Computed values

beta-quartz silica by MACE-MPA-0 (machine-learned potential) -> ΔE relative to C2221 11.43 meV per atom